First-principles data

## PtSrPoO6 [P312]
r2SCAN meta-GGA results
average Bader volume of Sr: 17.8 Å3
average Bader volume of Pt: 12.3 Å3
average Bader volume of Po: 12.8 Å3
average Bader volume of O: 15.3 Å3

## V3GeC2 [P6_3/mmc]
r2SCAN meta-GGA results
average Bader volume of V: 8.5 Å3
average Bader volume of Ge: 18.3 Å3
average Bader volume of C: 10.7 Å3

## Ga2NiY [Cmmm]
r2SCAN meta-GGA results
average Bader volume of Y: 16.0 Å3
average Bader volume of Ni: 16.1 Å3
average Bader volume of Ga: 19.6 Å3

## ThCs2Po3 [C2/m]
r2SCAN+rVV10 results
average Bader volume of Cs: 41.9 Å3
average Bader volume of Th: 26.4 Å3
average Bader volume of Po: 57.8 Å3

## In6Pd6Ca [Immm]
r2SCAN meta-GGA results
average Bader volume of Ca: 14.2 Å3
average Bader volume of Pd: 19.2 Å3
average Bader volume of In: 19.9 Å3

## Zn9Ag4Sc11 [Cmmm]
r2SCAN meta-GGA results
average Bader volume of Sc: 12.2 Å3
average Bader volume of Ag: 26.0 Å3
average Bader volume of Zn: 23.8 Å3

## inverse spinel Ga2CuO4 [Imma]
r2SCAN meta-GGA results
average Bader volume of Cu: 8.6 Å3
average Bader volume of Ga: 7.9 Å3
average Bader volume of O: 11.8 Å3

## Zn4Au2Cu [R-3m]
r2SCAN meta-GGA results
average Bader volume of Cu: 12.7 Å3
average Bader volume of Au: 22.3 Å3
average Bader volume of Zn: 13.3 Å3